DFT results

HSE06 on r2SCAN geometries run on am-Ga₂O₃, O atom (bonded to 4 Ga; 3.04 Å from the defect) at interstitial H (charge -1; as H on metal; nearest metals Ga at 1.5 Å, Ga at 3.0 Å, Ga at 3.1 Å, Ga at 3.1 Å and Ga at 3.2 Å) (remark: such values missed their lab check; a learned potential made the glass; usually not the lowest form at this charge) finished: ¹⁷O C_Q = 4.38 MHz
r²SCAN run on SiGe (F-43m) with B on 1.56% of the Si sites (3.7×10²⁰ cm⁻³), ordered alloy, periodic array of neutral dopants, at the undoped r2SCAN lattice, no spin-orbit coupling (remark: not checked against measurements) finished: Fermi level position below the valence band maximum of the undoped host at the same hole concentration with a jellium background = 0.190 eV
HSE06 on r2SCAN geometries run on amorphous InGaZnO_x (In/Ga/Zn molar ratio 1/3/6), In atom (bonded to 5 O and 1 H; to 5 O without the defect; 2.44 Å from the defect) at interstitial H (charge -1; as H on metal; nearest metals Ga at 1.6 Å, In at 2.4 Å, Zn at 2.9 Å, Ga at 2.9 Å and Ga at 3.0 Å) (remark: such values missed their lab check, which had only other elements; a learned potential made the glass; usually not the lowest form at this charge) finished: indium-115 quadrupolar coupling C_Q = 320 MHz
optB86b-vdW on r2SCAN geometries run on cubic titanium nitride (TiN) (Fm-3m, no. 225), Pd_N center, chemical potentials bounded by the elemental phases or spontaneous vacancy formation, competing compounds not considered (remark: not checked against measurements) finished: heat of solution of bulk palladium at the Ti-rich limit = 3.85 eV, heat of solution of bulk palladium at the N-rich limit = 6.36 eV